Calculated properties

- LaN [R3m]: r2SCAN net spin moment 0.00 μ_B/atom
- CuHf2Si2 [P4/mbm]: r2SCAN net spin moment 0.00 μ_B/atom